Calculated properties

Compound, Space group, Case, Theory, Result
Ba2MnZn2As2O2, I4/mmm, "(103) surface, ending in half a plane of MnO over Ba", DFT-r2SCAN, outward relaxation of surface Mn atoms relative to the slab center -0.34 Å; outward relaxation of surface O atoms relative to the slab center -0.22 Å
SnCaSr2Te4 (111) surface, "P2/m, no. 10", SnCaSr2Te4 termination above SnCaSr2Te4, r²SCAN+rVV10, outward relaxation of surface Te atoms relative to the slab center 0.02 Å; outward relaxation of surface Sr atoms relative to the slab center -0.06 Å; outward relaxation of surface Sn atoms relative to the slab center -0.16 Å; outward relaxation of surface Ca atoms relative to the slab center -0.17 Å
BaZrF6, Cmme, "(111) surface, ending in F (out of BaF2) over F, BaF (out of BaF2) and Zr", DFT-r2SCAN, outward relaxation of surface F atoms relative to the slab center 0.02 Å
RhZr (001) surface, "Pnma, no. 62", Zr termination above Rh, DFT-r2SCAN, outward relaxation of surface Zr atoms relative to the slab center -0.19 Å
HfMg3Sc4 (104) surface, "P4/mmm, no. 123", HfMg3Sc4 termination above HfMg3Sc4, DFT-r2SCAN, outward relaxation of surface Hf atoms relative to the slab center -0.39 Å
antifluorite dilithium selenide (111) surface, "Fm-3m, no. 225", Li termination above Se, DFT-r2SCAN, outward relaxation of surface Li atoms relative to the slab center -0.17 Å
Ba2LiN (101) surface, "P4_2/nmc, no. 137", Li termination above 2 Ba, r²SCAN+rVV10, outward relaxation of surface Li atoms relative to the slab center 0.19 Å
YAlO3 (yttrium monoaluminate), "Cmcm, no. 63", "(100) face, 2 O termination above Y", DFT-r2SCAN, outward relaxation of surface O atoms relative to the slab center -0.03 Å